DFT results

a-In–Ga–Zn–O with cation ratio In:Ga:Zn = 1:4:1, O atom (neighbours Ga at 1.89 Å (which has 4 O), Ga at 1.96 Å (4 O), Ga at 1.98 Å (4 O), Zn at 2.19 Å (4 O); 3.83 Å from the defect) at an O vacancy (charge +2; the missing O was bonded to 3 Ga; nearest metals Ga at 2.4 Å, Ga at 2.8 Å, Ga at 2.9 Å, Ga at 3.2 Å and Ga at 3.3 Å) / HSE06 on r²SCAN geometries (remark: such values missed their lab check; a learned potential made the glass; includes a lasting rearrangement of the glass) / quadrupole coupling C_Q of ¹⁷O 3.51 MHz / field-gradient asymmetry η 0.37
amorphous In-Ga oxide (In:Ga = 1:2), O atom (of a hydroxyl; neighbours In at 2.18 Å (which has 5 O), In at 2.21 Å (5 O); H at 0.970 Å; 0.97 Å from the defect) at interstitial H (charge -1; as a hydroxyl; nearest metals Ga at 2.3 Å, In at 2.5 Å, In at 2.5 Å, In at 2.8 Å and Ga at 3.1 Å) / r²SCAN ΔSCF (remark: a learned potential made the glass; metals trap two of the electrons, and in HSE06 such forms are almost never as stable as charge +1; includes a lasting rearrangement of the glass; without the cell's charged background, about 0.2 eV higher per unit of positive charge) / core-level O 1s binding-energy shift (relative to its element's mean in the defect-free film) 0.36 eV
dissociation of adsorbed MoO2F2 into adsorbed MoOF2 and O on Si-precovered Mo(110) (10.7 Si atoms per nm²), 1.12 nm² cell / harmonic transition-state theory on r²SCAN+rVV10//rev-vdW-DF2 (remark: the same calculation in rev-vdW-DF2 missed its lab check on clean surfaces' barriers; the surface itself rearranges; an adsorbed state may be short-lived; the barrier may be too high, as the path starts above the reactants' lowest state; may be too fast, as any rise to the separated fragments isn't counted) / log10 of the forward rate constant in s⁻¹ (200 °C) 0.2 / log10 of the forward rate constant in s⁻¹ (300 °C) 2.5 / log10 of the forward rate constant in s⁻¹ (400 °C) 4.1
wurtzite GaN (space group P63mc), complex formed by As on the N site and Mn on the Ga site (As_N–Mn_Ga), charge +1, spin 3/2, about Cs symmetry, nucleus: Ga with 4 N at 1.94 to 1.99 Å, 3.19 Å from the atom with the most spin, mean of 2 alike / hybrid DFT (HSE06) (remark: the isotropic part lacks core polarization) / principal ⁶⁹Ga hyperfine value (smallest in size) 12.5 MHz / principal ⁶⁹Ga hyperfine value (middle in size) 13.2 MHz / principal ⁶⁹Ga hyperfine value (largest in size) 14.8 MHz
interstitial H near the interface of amorphous Al2O3 on ZnO(11-20), 4.2 Å into the amorphous Al2O3 from interface 2, bonded to 1 O at charge +1, bonded to 1 Al at charge -1 / HISS (remark: one site in one model; shallow levels aren't counted; includes a wider rearrangement of the stack) / stable charge across the gap of ZnO 1 e
4H-SiC, K on the C site (K_C), 4H polytype, hexagonal (h) C site, charge +1, 2 unpaired electrons / DFT (r2SCAN) / distance from K to Si (the 4 nearest Si) 2.66 Å / stretching force constant between K and Si (the 4 nearest Si) 5.2 eV/Å²
SiO2(101) (α-cristobalite, 4.9 single silanols/nm²), band of the rock of CH2 bonded to C and N (mixed with the rock of CH3 bonded to C; the lower in wavenumber of 2 such; 2 modes per cell) at the reacting site after the step O-SiMe3* + SiH2(NEt2)2 → O-SiH2(NEt2)* + SiMe3(NEt2) (earlier: SiMe3(NMe2) binds at O-H and loses NMe2 as HNMe2), 1.6 nm² cell / r²SCAN+rVV10 (remark: such values missed their lab check in r2SCAN+rVV10; the product may have lower forms) / harmonic wavenumber (intensity-weighted mean) 787 cm-1 / harmonic wavenumber with D in place of H 586 cm-1
the aqueous cleavage of the Si-O bond of Si(OH)3-OH by acetic acid, 3 further explicit waters, etchant at 1 mol/L, associative path / B3LYP-D4/C-PCM (remark: this method missed its lab check; rough, as its top isn't a saddle) / Gibbs energy rise at 25 °C (between the two points that set ωB97M-V's barrier) 56.9 kJ/mol